Within r2SCAN meta-GGA, HfPdPb in F-43m is found to have a mean atomic volume of 21.9 A^3/atom.